{"compound": "Pt (111) on a corundum-structured Al2O3 (0001) substrate", "method": "r2SCAN+rVV10", "remark": "this method failed a lab check: a work of adhesion's change between two substrates", "contact angle [degrees]": 117}
{"compound": "Ag (111) on a LiAlO2 (100) substrate", "method": "r2SCAN+rVV10", "remark": "this method failed a lab check: a work of adhesion's change between two substrates", "contact angle [degrees]": 126}